DFT results

compound & symmetry & case & method & remark & net spin within the atom's Voronoi cell [electrons] \\
\hline
diamond cubic Si & Fd-3m & Zn on Si's site next to Zn on Si's site, charge 0, spin 1, about D3d symmetry, nucleus: Si with 4 Si at 2.35 to 2.36 Å, 5.87 Å from the atom with the most spin, mean of 12 alike & DD-PBE0 on HSE06 geometries & the ground state is unsure; probably depends on the cell's size & 0.007 \\